compound; space group; case; functional; remark; result
HfGe2Si3N8; R-3m; In(Si), 1 in 6; r²SCAN; -; substitution energy 5.2 eV
RuBiPb; Fdd2; -; optB88-vdW; doubtful: it includes the strain energy of another functional's geometry; formation energy 0.2 eV/atom
Ga2TeS; C2/m; sheet, 2 layers; LDA; -; calculated smallest direct gap 1.034 eV
Hf6O; R-3; Zr substituting for Hf, 1 in 24; HSE06; -; density of states within about 0.4 eV of the Fermi level 0.348 states/eV per atom
SnGe11; C222; neutral Vac(Ge) (site 4 of 5), 24-atom cell, Sn-rich; PBEsol; -; formation energy 2.1 eV
NiAgCu4Al2; R3m; (11-20)-oriented surface, 4.1 Å film; PBEsol; doubtful; density of states within about 0.2 eV of the Fermi level 0.406 states/eV per atom
Hf4TiZn5; P4/mmm; (110) surface, 6.8 Å film; HSE06; -; work function 4.4 eV
HfPd2Si2; I4/mmm; neutral Pd(Hf), 25-atom cell, from the pure elements; PET-OMAD-S (machine-learned potential); -; formation energy 2.3 eV